Task: estimate the r2SCAN result for an In atom (bonded to 6 O; 2.93 Å from the defect) at interstitial H (charge +1; as a hydroxyl; nearest metals Ga at 2.3 Å, In at 2.7 Å, In at 2.7 Å, In at 2.9 Å and In at 2.9 Å) in amorphous In-Ga-Zn-O (In:Ga:Zn = 3:1:2) (remark: such values missed their lab check, which had only other elements; a learned potential made the glass; includes a lasting rearrangement of the glass).
Answer: quadrupole coupling constant C_Q of ¹¹⁵In -202 MHz and asymmetry η_Q of the quadrupole coupling tensor 0.89

Task: estimate the LAK on r2SCAN geometries result for an In atom (bonded to 6 O; 3.80 Å from the defect) at an O vacancy holding one H (charge +1; as H on metal; the missing O was bonded to 2 In and 2 Zn; nearest metals Zn at 1.9 Å, In at 2.1 Å, In at 2.2 Å, Zn at 2.7 Å and Zn at 3.4 Å) in indium zinc oxide (amorphous, 1 In per 2 Zn) (remark: such values missed their lab check, which had only other elements; a learned potential made the glass; includes a lasting rearrangement of the glass).
Answer: quadrupole coupling constant C_Q of ¹¹⁵In -169 MHz

Q: What does HSE06 on r2SCAN geometries give for an In atom (bonded to 5 O; 3.66 Å from the defect) at interstitial H (charge +1; as a hydroxyl; nearest metals Zn at 2.3 Å, In at 2.4 Å, In at 2.4 Å, In at 2.6 Å and In at 3.7 Å) in indium zinc oxide (amorphous, 5 In per 1 Zn) (remark: such values missed their lab check, which had only other elements; a learned potential made the glass; the sign means little, as η is near 1)?
A: The quadrupole coupling constant C_Q of ¹¹⁵In is 345 MHz.

Task: estimate the LAK on r2SCAN geometries result for an In atom (bonded to 6 O; 3.76 Å from the defect) at an O vacancy holding two H (charge +2; as one H on metal and a hydroxyl; the missing O was bonded to 4 In; nearest metals In at 2.1 Å, In at 2.1 Å, In at 2.4 Å, In at 2.6 Å and In at 3.5 Å) in amorphous In2O3 (remark: such values missed their lab check, which had only other elements; a learned potential made the glass).
Answer: quadrupole coupling constant C_Q of ¹¹⁵In 162 MHz